{"formula": "BiGaZr₂", "sg": "Amm2", "case": "(010)-oriented surface, 7.8 Å film", "xc": "DFT-PBEsol", "DOS near EF (about ±0.2 eV) [states/eV per atom]": 1.057}
{"formula": "B3 beryllium telluride", "case": "(110)-oriented surface, 17.8 Å film", "xc": "r2SCAN+D4", "calculated energy gap [eV]": 2.01, "measured": "bulk BeTe (zinc blende, F-43m): band gap = 2.8 eV (300 K, indirect, optical reflection)"}
{"formula": "Sn₃TeSe₅", "case": "nanosheet", "xc": "PET-MAD-S 1.6 (machine-learned potential)", "remark": "doubtful: the cell and its end members may not have kept one structure", "mixing energy relative to isostructural SnTe₂ and SnSe₂ sheets [meV/atom]": 9.743}
{"formula": "tolbachite (CuCl2)", "sg": "C2/m", "case": "sheet, 1 layer", "xc": "PBEsol+D3", "highest spin magnetic moment among all atomic sites [μB]": 0.487}
{"formula": "BiSbSe₃", "case": "neutral missing antimony atom in a sheet, 35-atom cell, from the pure elements", "xc": "DFT (r2SCAN)", "E_f [eV]": 2.21}
{"formula": "InTl", "sg": "Imma", "case": "(110)-oriented surface, 8.4 Å film", "xc": "PW91", "remark": "doubtful: it includes the strain energy of another functional's geometry", "surface energy γ [J/m^2]": 0.26}
{"formula": "CdO", "sg": "Fm-3m", "case": "(001) surface, 18.8 Å film", "xc": "DFT-PBEsol", "DOS near EF (about ±0.2 eV) [states/eV per atom]": 0.212}
{"formula": "In₂NP", "sg": "P3m1", "case": "(11-20)-oriented surface, 5.8 Å film", "xc": "DFT-PBE", "electron affinity (EA) [eV]": 4.61}